Computed values

Within PBEsol+DMFT, BaSr2NiO4 (space group #15) (at 7.5 gigapascals) is found to have a maximum dynamically screened moment of a d shell in the paramagnetic state of 1.861 μ_B and a max. d-shell μ_inst of 1.909 μ_B.

Within PBEsol, CrRh (space group #123) is found to have a DOS near EF (about ±0.2 eV) of 0.886 states/eV per atom, an average vF of 4.290 10⁵ m/s, a modulus of rigidity (Hill average) of 166.8 GPa, an isotropic Young's modulus in the Voigt–Reuss–Hill (VRH) scheme of 420.3 GPa, an elastic stiffness coefficient c11 of 604.5 GPa and an elastic stiffness coefficient c12 of 80.70 GPa.

Within PBEsol, CaYIrRh3 (space group #160) (under +2.4% shear between [0001] and [1-100]) is found to have a DOS near EF (about ±0.2 eV) of 0.833 states/eV per atom, an E_strain of 1.848 meV atom⁻¹ and a shear stress component of 1.407 GPa.

Rb2HfCl4Br2 (space group #87) was studied in HSE06, where its cell volume per atom equals 33 A^3/atom.